Pt8Ge (space group I4/mmm), (1 0 0)-oriented surface, 16.5 Å slab by HSE => density of electronic states g(E) within roughly 0.2 eV on either side of the Fermi level 0.748 states/eV per atom
HfNb6Mo2, (001) film, approximately 9 Å thick, indexed in the unit cell of the ordered structure by HSEsol+SOC => density of electronic states g(E) within roughly 0.2 eV on either side of the Fermi level 0.675 states/eV per atom
V2RhC (space group R3m), (11-20) surface, 7.1 Å film by GGA-PBEsol => density of electronic states g(E) within roughly 0.2 eV on either side of the Fermi level 0.968 states/eV per atom
V3Ga2, (100) film, thickness ≈ 10 Å, In substituted for the outermost Ga by r²SCAN => density of electronic states g(E) within roughly 0.2 eV on either side of the Fermi level 0.789 states/eV per atom
Hf2CuGe2 (space group C2/m), (1 0 0)-oriented surface, 8.9 Å slab by LDA => density of electronic states g(E) within roughly 0.2 eV on either side of the Fermi level 0.605 states/eV per atom
Nb2CoSi2 (space group C2/m) by r²SCAN+rVV10 => density of electronic states g(E) within roughly 0.2 eV on either side of the Fermi level 0.489 states/eV per atom
Sc2SnN (space group P63/mmc), (11-20) surface, 6.5 Å film by r²SCAN+SOC => density of electronic states g(E) within roughly 0.2 eV on either side of the Fermi level 0.675 states/eV per atom
W5Mo (space group C2/m), (1 1 0)-oriented surface, 12.0 Å slab by HSE => density of electronic states g(E) within roughly 0.2 eV on either side of the Fermi level 0.520 states/eV per atom